| Compound | Symmetry | Functional | ΔEf [eV atom⁻¹] |
|---|---|---|---|
| triclinic RbCoMnCl₆ | P1 | r2SCAN+U+rVV10 | -1.41 |
| orthorhombic La₅In₂ | Ibam | DFT (r2SCAN) | -0.40 |